First-principles data

Q: What does HSE06 give for LiAuTe (space group Cmcm)?
A: The calculated direct band gap is 2.57 eV.

Task: estimate the PBEsol result for LiNi2P2 (space group I4/mmm).
Answer: square-wire resistivity ρ (w = 8 nm, T = 300 K) 32.2 μΩ-cm

Task: estimate the r2SCAN result for RaHfSeS2 (space group I4/mcm).
Answer: electronic part of the relative permittivity (ε_el) 8.19

Q: What does G0W0@r2SCAN give for SbIF2 (space group Amm2) (start: r²SCAN)?
A: The lowest direct r2SCAN+G0W0 bandgap is 1.53 eV and the difference between the direct and fundamental band gaps (G0W0 from r2SCAN) is 0.02 eV.

Q: What does r2SCAN give for langasite-type calcium tantalum gallium silicate?
A: The hydrostatic piezoelectric charge coefficient is 0.0 pC/N, the max. piezoelectric shear coefficient d_shear is 38.3 pC/N and the max. thickness-shear k² is 6.0 %.

Task: estimate the r2SCAN result for Na2CaGeO4 (space group P2_13).
Answer: formation energy per atom -2.2 eV/atom

Task: estimate the phonons alone in r2SCAN, at 300 K result for LiScSn2 (space group P4/mmm).
Answer: r2SCAN electron mean free path at room temperature 7.2 nm

Task: estimate the r2SCAN+rVV10 result for epsilon-indium(II) selenide.
Answer: net magnetic moment μ 0.0 Bohr magnetons per atom

Q: What does PBEsol give for Ti2B2C (space group P6_3/mmc)?
A: The formation energy per atom is -1.0 eV/atom.

Task: estimate the PBEsol result for La2Ge2S (space group R-3m).
Answer: ρ(300 K) 48 μΩ-cm

Task: estimate the r2SCAN result for TiNbB2 (space group Amm2).
Answer: ρ 6.13 g cm⁻³, energy above the lowest-energy combination of other phases -1 meV atom⁻¹, cohesive energy 6.75 eV/atom and total DOS at the Fermi energy 0.40 per eV per atom

Q: What does r2SCAN+rVV10 give for cotunnite-type plumbous fluoride?
A: The formation energy per atom is -2.6 eV/atom.
In the lab, PbF2 (Pnma) shows a formation enthalpy of -664 kJ/mol (orthorhombic).

Q: What does r2SCAN+rVV10 give for SbOCl (space group P21/c)?
A: The V/N is 22 Å3/atom.

Q: What does PBE give for NdCuOTe (space group P4/nmm) (remark: 4f moments left out)?
A: The net magnetic moment μ is 0.0 Bohr magnetons per atom.

Q: What does PBEsol give for TiNb2Au2 (space group I4mm)?
A: The square-wire resistivity ρ (w = 8 nm, T = 300 K) is 39.8 μΩ-cm.

Task: estimate the r2SCAN+rVV10 with independent particles and r2SCAN+rVV10's gap result for InGa2Al2Sb5 (space group R3m).
Answer: high-frequency dielectric constant ε_∞ in the independent-particle approximation 13.62 and spread in the absorption edge across light polarizations 0.03 eV

Task: estimate the r2SCAN+rVV10 result for Sr2Cd2I (space group P6_3/mmc).
Answer: formation energy per atom -0.8 eV/atom

Q: What does r2SCAN give for CoIrP (space group F-43m)?
A: The ρ(300 K) for 8 nm × 8 nm wire from r2SCAN is 14.0 μΩ-cm.

Q: What does r2SCAN give for CuNbO2F2 (space group Cmcm)?
A: The V/N is 13 Å3/atom.

Task: estimate the HSE06 result for HoCuPH (space group P4/nmm) (remark: 4f levels left out).
Answer: calculated VBM–CBM gap 0.0 eV

Q: What does a calculation of effective masses (r2SCAN on HSE06's structure, without spin-orbit coupling) give for calcite-type indium(III) borate (space group R-3c)?
A: The direction-averaged hole mass is 1.76 m₀, the electron density-of-states effective mass is 0.46 m₀, the lightest principal electron mass is 0.40 m₀, the maximum directional electron effective mass is 0.64 m₀, the energy of the next band above the CBM at the same k-point, relative to the CBM is 3.56 eV and the density of states effective mass of holes m_dh is 6.50 m₀.

Task: estimate the r2SCAN, of the electrons alone, at long wavelengths result for CuAl3As2Se2 (space group P-4m2).
Answer: RI 2.757 and n_max − n_min 0.035

Q: What does r2SCAN give for Pd3Hg (space group I4/mmm)?
A: The formation energy per atom is -0.2 eV/atom.

Task: estimate the PBE0 result for Zr3TiGe2O12 (space group C2).
Answer: V/N 10 Å3/atom

Q: What does r2SCAN with independent particles and HSE06's gap, at long wavelengths give for zinc diselenite (space group Pbcn)?
A: The long-wavelength birefringence in the independent-particle approximation is 0.084 and the independent-particle refractive index in the long-wavelength limit is 1.98.

Q: What does PBEsol give for AgCdAl8 (space group P3m1)?
A: The net magnetic moment μ is 0.0 Bohr magnetons per atom.

Q: What does r2SCAN give for Pb2Bi (space group I4/mmm)?
A: The formation energy per atom is 0.1 eV/atom.

Q: What does r2SCAN+rVV10 give for Ra2Mo3As3 (space group P-6m2)?
A: The formation energy per atom is -0.7 eV/atom.

Task: estimate the PBEsol result for Cs3V5O14 (space group P31m).
Answer: ρ 3.60 g cm⁻³

Task: estimate the G0W0@r2SCAN result for Mg2Pt3O8 (space group R-3m).
Answer: lowest direct r2SCAN+G0W0 bandgap 3.65 eV and difference between the direct and fundamental band gaps (G0W0 from r2SCAN) 0.10 eV

Task: estimate the r2SCAN+D4 result for LiNb2Se4 (space group P-3m1).
Answer: V/N 20 Å3/atom

Task: estimate the r2SCAN result for bismuth orthotantalate (space group I4_1/a).
Answer: calculated VBM–CBM gap 3.8 eV
As measured, BiTaO4 (phase not stated) has a band gap of 2.6 eV.